Calculated properties

PBEsol on r²SCAN+rVV10 geometries run on isolated slab with 6 metal-atom layers built from bulk P42/nmc HfO2 in the (101) orientation, indexed on a 3.6 × 3.6 × 5.2 Å cell, bare, doped with 1 Al for Hf and 1 interstitial H per 45 Å² cell, dopants in the middle layers (remark: not checked against measurements; the doped film is only metastable) finished: solution energy (taking up corundum and H2O and giving off monoclinic HfO2) = 1.006 eV per Al, magnitude of the change on doping in the vacuum-level step = 0.05 eV